With r2SCAN, we obtain for LiTiIrPd (F-43m) a net magnetic moment μ of 0.00 Bohr magnetons per atom.
With r2SCAN+rVV10, we obtain for trigonal I6SnSr2 (P-3m1) a net magnetic moment μ of 0.00 Bohr magnetons per atom.
Calculations on monoclinic Fe2MoNa2O5 (C2) with r2SCAN+U yield a net magnetic moment μ of 0.90 Bohr magnetons per atom.
Calculations on cubic HfO3Yb (Pm-3m) with PBE yield a net magnetic moment μ of 0.00 Bohr magnetons per atom.
With r2SCAN, we obtain for cubic AlNiScV (F-43m) a net magnetic moment μ of 0.75 Bohr magnetons per atom.
With r2SCAN, we obtain for rhombohedral B2LaO6Sc (R-3) a net magnetic moment μ of 0.00 Bohr magnetons per atom.
With r2SCAN, we obtain for orthorhombic perovskite O3SrTc (Pnma) a net magnetic moment μ of 0.00 Bohr magnetons per atom.
With r2SCAN, we obtain for rhombohedral O2V (R-3) a net magnetic moment μ of 0.00 Bohr magnetons per atom.
Calculations on orthorhombic Cl6CoNaRb2 (Immm) with r2SCAN+U yield a net magnetic moment μ of 0.00 Bohr magnetons per atom.
With r2SCAN, we obtain for inverse spinel Co2NiO4 (Imma) a net magnetic moment μ of 0.00 Bohr magnetons per atom. Experimentally, Co2NiO4 (spinel, Fd-3m) has a saturation moment per atom of 0.214 μB (0 K).
Calculations on cubic Cl3PdRb (Pm-3m) with r2SCAN+rVV10 yield a net magnetic moment μ of 0.00 Bohr magnetons per atom.
Calculations on tetragonal Cr5FeMn2 (P4/mmm) with r2SCAN yield a net magnetic moment μ of 0.75 Bohr magnetons per atom.
Calculations on monoclinic ClF6Na (C2/m) with PBE0 yield a net magnetic moment μ of 0.00 Bohr magnetons per atom.
Calculations on triclinic ClO4TmW (P-1) with HSE06 (remark: 4f moments left out) yield a net magnetic moment μ of 0.00 Bohr magnetons per atom.
Calculations on MgPdAl2 (Fm-3m) with r2SCAN yield a net magnetic moment μ of 0.00 Bohr magnetons per atom.
With HSE06, we obtain for Al(SO4)F (Pnna) a net magnetic moment μ of 0.00 Bohr magnetons per atom.
Calculations on triclinic Mn2O6VW (P1) with r2SCAN+U (remark: the magnetic order is undecided) yield a net magnetic moment μ of 0.00 Bohr magnetons per atom.
Calculations on monoclinic BrHMnO (C2/m) with r2SCAN+rVV10 yield a net magnetic moment μ of 0.00 Bohr magnetons per atom.
With PBE, we obtain for cubic GaO4P (F-43m) a net magnetic moment μ of 0.00 Bohr magnetons per atom.
Calculations on orthorhombic Cu2MnO4 (Cmmm) with r2SCAN yield a net magnetic moment μ of 0.14 Bohr magnetons per atom.
With r2SCAN, we obtain for orthorhombic CoGaMn4 (Imm2) (remark: the magnetic order is undecided) a net magnetic moment μ of 0.83 Bohr magnetons per atom.
With r2SCAN, we obtain for tetragonal Li2O2Zn (I41/acd) a net magnetic moment μ of 0.00 Bohr magnetons per atom.
With HSE06, we obtain for trigonal B2Ga2K2O7 (P321) a net magnetic moment μ of 0.00 Bohr magnetons per atom.
With HSEsol, we obtain for tetragonal BaGeLi2Se4 (I-42m) a net magnetic moment μ of 0.00 Bohr magnetons per atom.
Calculations on tetragonal Cs2I4Mn (I-42m) with r2SCAN+U+rVV10 (remark: the magnetic order is undecided) yield a net magnetic moment μ of 0.71 Bohr magnetons per atom.
Calculations on vacancy-ordered double perovskite Cs2TeCl6 (Fm-3m) with HSEsol yield a net magnetic moment μ of 0.00 Bohr magnetons per atom.
With r2SCAN+rVV10, we obtain for RhTeCl (P-3m1) a net magnetic moment μ of 0.00 Bohr magnetons per atom.
Calculations on U3Co9Ge2B4 (P6/mmm) with r2SCAN yield a net magnetic moment μ of 0.36 Bohr magnetons per atom.
With r2SCAN+U, we obtain for CaMn2PtO6 (Cmmm) (remark: the magnetic order is undecided) a net magnetic moment μ of 0.61 Bohr magnetons per atom.
Calculations on spinel Co2GeO4 with PBE yield a net magnetic moment μ of 0.86 Bohr magnetons per atom.
With r2SCAN+rVV10, we obtain for 1T-LiSe2Ti (P-3m1) (remark: the magnetic order is undecided) a net magnetic moment μ of 0.25 Bohr magnetons per atom.
Calculations on rhombohedral BaLa3NaO6 (R-3c) with r2SCANh yield a net magnetic moment μ of 0.00 Bohr magnetons per atom.